Hf1 Sn1 Te4 (space group P4/mmm, tetragonal), at a pressure of 1 GPa by r2SCAN+rVV10 -> DOS near EF (about ±0.2 eV) 0.558 states/eV per atom
Bi1 Fe2 La1 O6 (space group R32, rhombohedral), under biaxial strain of -2.4% in the (0001) plane by DFT-PBEsol (remark: doubtful) -> total energy per atom referenced to zero strain 11.95 meV/atom
ferroelectric orthorhombic ZrO2 by SevenNet-0 (machine-learned potential) -> energy difference ΔE with respect to the P21/c phase 23.12 meV/atom
Ga3 In1 S4 (space group P3m1, trigonal) by DFT-r2SCAN -> hole effective mass (harmonic mean over directions) 0.415 mₑ
B1 Ir3 Li3 Ti2 (space group R3m, rhombohedral), in the unit cell of Li3Zr2Ir3B by DFT-PBEsol -> magnetic moment 0.0 μ_B/atom
C7 Mo6 W1 (space group P-6m2, hexagonal), at a pressure of 6 GPa by DFT-PBE -> DOS near EF (about ±0.4 eV) 0.216 states/eV per atom
WMoSe3Te (space group P3m1), -2.25% uniaxial strain along [1-100], other dimensions held by PET-OMat-S+D3(BJ) (machine-learned potential) -> total energy per atom referenced to zero strain 5.898 meV/atom, uniaxial normal stress (compression negative) -4.083 GPa
Cs2 Li1 O4 V1 (space group Cmc2_1, orthorhombic), under biaxial strain of +1% in the (001) plane by PBE+U (remark: doubtful) -> electron effective mass 3.94 mₑ